Q: What does r2SCAN with HSE06 band edges give for S on O's site in TbPO4 (space group I41/amd) (in the growth that favours it most) (remark: further charges may be stable)?
A: The formation energy in the +4 charge state with the Fermi level at the valence band maximum is -1.04 eV, the formation energy in the +3 charge state with the Fermi level at the valence band maximum is -0.83 eV, the formation energy in the +2 charge state with the Fermi level at the valence band maximum is -1.18 eV, the formation energy in the +1 charge state with the Fermi level at the valence band maximum is 0.36 eV, the formation energy in the 0 charge state with the Fermi level at the valence band maximum is 1.89 eV and the formation energy in the -1 charge state with the Fermi level at the valence band maximum is 8.98 eV.